cubic gallium phosphide, pair made of a Mg atom occupying a Ga lattice site and an O atom occupying a P lattice site (MgGa–OP), charge -1, spin 1/2, about Cs symmetry, nucleus: P with 4 Ga at 2.35 to 2.36 Å, 5.95 Å from the atom with the most spin, mean of 2 alike by PBEsol on HSE06 geometries -> spin-up minus spin-down electron count in the atom's Voronoi cell 0.021 electrons
α-quartz silica in P3$_2$21, no. 154, pair made of a C atom occupying a Si lattice site and the Na interstitial (C$_{Si}$–Na$_{i}$), charge 0, spin 1/2, about C1 symmetry, nucleus: Si with 4 O at 1.61 to 1.62 Å, 2.9 Å from the atom with the most spin by r2SCAN on HSE06 geometries -> spin-up minus spin-down electron count in the atom's Voronoi cell 0.020 electrons
HfZrO4 in Pc, W on Hf's site next to interstitial O, polar orthorhombic phase, Hf and Zr in alternate (001) planes, charge -2, spin 1, about C1 symmetry, nucleus: Zr with 8 O at 2.06 to 2.87 Å, 3.51 Å from the atom with the most spin by r2SCAN on HSE06 geometries -> spin-up minus spin-down electron count in the atom's Voronoi cell 0.006 electrons
alpha-Al2O3 in R-3c, interstitial Mo, charge +1, spin 1/2, about Ci symmetry, nucleus: Al with 6 O at 1.83 to 2.00 Å, 2.85 Å from the atom with the most spin, mean of 2 alike by DFT-HSE06 -> spin-up minus spin-down electron count in the atom's Voronoi cell 0.004 electrons, p-orbital spin population in the atom's PAW sphere -0.001 electrons, atomic d spin population ρ$_d$ (PAW sphere) 0.001 electrons
monoclinic HfO2 in P21/c, Al on Hf's site next to La on Hf's site, charge -1, spin 1/2, about C1 symmetry, nucleus: Hf with 7 O at 2.02 to 2.32 Å, 2.13 Å from the atom with the most spin by DFT-HSE06 (remark: this charge is never the stable one) -> spin-up minus spin-down electron count in the atom's Voronoi cell -0.017 electrons, l = 0 projected spin population in the atom's PAW sphere -0.001 electrons, p-orbital spin population in the atom's PAW sphere -0.001 electrons, atomic d spin population ρ$_d$ (PAW sphere) -0.016 electrons
sinoite (disilicon dinitride oxide), pair made of a C atom occupying a N lattice site and a C atom occupying a N lattice site (CN–CN), charge -1, spin 1/2, about C1 symmetry, nucleus: C with 3 Si at 1.75 to 1.76 Å, part of the defect, 2.82 Å from the atom with the most spin by r2SCAN on HSE06 geometries -> spin-up minus spin-down electron count in the atom's Voronoi cell 0.208 electrons
wurtzite aluminum nitride, pair made of a Sc atom occupying an Al lattice site and a N monovacancy (ScAl–VN), charge -1, spin 1, about Cs symmetry, nucleus: Sc with 3 N at 2.11 to 2.16 Å, part of the defect and with the most spin by DD-PBE0 on HSE06 geometries -> spin-up minus spin-down electron count in the atom's Voronoi cell 0.657 electrons
diamond-cubic Ge in Fd-3m, As on Ge's site next to a vacancy of Ge, at the measured lattice, charge 0, spin 1/2, about Cs symmetry, nucleus: Ge with 4 Ge at 2.44 to 2.48 Å, 2.48 Å from the atom with the most spin, mean of 2 alike by r2SCAN on HSE06 geometries (remark: probably depends on the cell's size; sensitive to the k-mesh) -> spin-up minus spin-down electron count in the atom's Voronoi cell 0.041 electrons
monoclinic ZrO2 in P21/c, Sc on Zr's site next to Y on Zr's site, charge -1, spin 1/2, about C1 symmetry, nucleus: Sc with 7 O at 2.08 to 2.28 Å, part of the defect, 2.15 Å from the atom with the most spin by DFT-HSE06 (remark: this charge is never the stable one) -> spin-up minus spin-down electron count in the atom's Voronoi cell -0.011 electrons, l = 0 projected spin population in the atom's PAW sphere -0.001 electrons, p-orbital spin population in the atom's PAW sphere -0.002 electrons, atomic d spin population ρ$_d$ (PAW sphere) -0.011 electrons
4H-silicon carbide in P6$_3$mc, no. 186, Hg atom occupying a Si lattice site (HgSi), 4H polytype, charge 0, spin 1, on the hexagonal site of Si, about Cs symmetry, nucleus: Si with 4 C at 1.85 to 1.89 Å, 1.85 Å from the atom with the most spin, mean of 4 alike by r2SCAN on HSE06 geometries -> spin-up minus spin-down electron count in the atom's Voronoi cell 0.004 electrons
diamond cubic silicon, pair made of a substitutional Zn atom and the Ni interstitial (Zn$_{Si}$–Ni$_{i}$), charge 0, spin 1, about C3v symmetry, nucleus: Ni with 1 Zn at 2.30 Å and 6 Si at 2.48 to 2.59 Å, part of the defect and with the most spin by DFT-HSE06 (remark: the ground state is unsure) -> spin-up minus spin-down electron count in the atom's Voronoi cell 0.867 electrons, l = 0 projected spin population in the atom's PAW sphere -0.001 electrons, p-orbital spin population in the atom's PAW sphere 0.007 electrons, atomic d spin population ρ$_d$ (PAW sphere) 0.865 electrons
rutile SnO2 in P42/mnm, Sb on Sn's site next to a vacancy of Sn, charge -2, spin 1/2, about C1 symmetry, nucleus: Sn with 6 O at 1.93 to 2.12 Å, 2.09 Å from the atom with the most spin by r2SCAN on HSE06 geometries (remark: not fully relaxed) -> spin-up minus spin-down electron count in the atom's Voronoi cell -0.006 electrons